DFT results

SiO2 on a Si(001) substrate, Si dangling bond (backed by three Si, a centre of the Pb family) near the interface, 0.9 Å into the Si from interface 1, total charge -1, reaction: Si-H + H in a bond of the channel → bare Si + H2 by r2SCAN + harmonic transition-state theory (remark: one path at one site in one model; the bonds that change differ from those named; only H's modes are counted, with one too many at the saddle; no tunnelling; the same calculation in HSE06 missed its lab check) → kinetic isotope effect on the reverse rate, hydrogen over deuterium (at 125 °C) 2.3, kinetic isotope effect on the reverse rate, hydrogen over deuterium (at 400 °C) 1.8